## Bi₃SbSeSTe₄, 2D sheet
PBE0@PBE results
calculated lowest direct band-gap energy E_dir: 2.277 eV